r2SCAN with HSE06 band edges run on Zr2Si on SiGe(001) finished: Ec − EF at the interface = 0.496 eV, EF − Ev at the interface = 0.538 eV
r2SCAN+rVV10 run on Pb(111) on top of YVO4(100) finished: equilibrium interfacial distance d0 = 2.57 Å
r2SCAN+rVV10 with HSE06 band edges run on rhombohedral MoS2(0001) on top of rhombohedral GeSb2Te4(0001), coincidence cell 2 finished: VBM of MoS2 relative to GeSb2Te4 = -0.885 eV, CBM of MoS2 relative to GeSb2Te4 = 0.298 eV
r2SCAN+rVV10 run on hexagonal Ti5Si3(10-10) grown on monoclinic MgWO4(110) (remark: this method failed a lab check: work of separation) finished: interface separation energy = 3.51 J m-2